DFT results

A Zn_Si center in TiSi2 (titanium disilicide) (#70) (axes labelled so that c > b > a) was studied in RPBE (remark: not checked against measurements), where its E_f − E_f,min for Zn sites, Ti-rich limit bounded by zero native defect formation energy equals 0.00 eV, its E_f − E_f,min for Zn sites, Si-rich limit bounded by zero native defect formation energy equals 1.94 eV and its formation energy above that of the most favorable Zn site, for chemical potentials at the middle of their allowed range equals 0.00 eV.
Within r2SCAN, a Zn_Ru center in RuAl (ruthenium aluminide) (#221) (remark: not checked against measurements) is found to have an E_f − E_f,min for Zn sites, Ru-rich limit bounded by zero native defect formation energy of 0.50 eV, an E_f − E_f,min for Zn sites, Al-rich limit bounded by zero native defect formation energy of 0.00 eV and a formation energy above that of the most favorable Zn site, for chemical potentials at the middle of their allowed range of 0.00 eV.
A Zn_Si center in NiSi (nickel monosilicide) (#62) was studied in RPBE (remark: not checked against measurements), where its E_f − E_f,min for Zn sites, Ni-rich limit bounded by zero native defect formation energy equals 0.00 eV, its E_f − E_f,min for Zn sites, Si-rich limit bounded by zero native defect formation energy equals 0.96 eV and its formation energy above that of the most favorable Zn site, for chemical potentials at the middle of their allowed range equals 0.00 eV.
A Zn_Si center in MoSi2 (molybdenum disilicide) (#139) was studied in r2SCAN (remark: not checked against measurements), where its E_f − E_f,min for Zn sites, Mo-rich limit bounded by zero native defect formation energy equals 0.00 eV, its E_f − E_f,min for Zn sites, Si-rich limit bounded by zero native defect formation energy equals 2.03 eV and its formation energy above that of the most favorable Zn site, for chemical potentials at the middle of their allowed range equals 0.00 eV.
A Zn_Ni center in NiAl (nickel monoaluminide) (#221) was studied in PBEsol (remark: not checked against measurements), where its E_f − E_f,min for Zn sites, Ni-rich limit bounded by zero native defect formation energy equals 1.73 eV, its E_f − E_f,min for Zn sites, Al-rich limit bounded by zero native defect formation energy equals 0.00 eV and its formation energy above that of the most favorable Zn site, for chemical potentials at the middle of their allowed range equals 0.73 eV.